Simulation summary

[r²SCAN+rVV10] P42/mnm MoO2(101) on Pbcm CaNb2O4(010) (remark: this method failed a lab check: work of separation): work of separation = 1.28 J/m²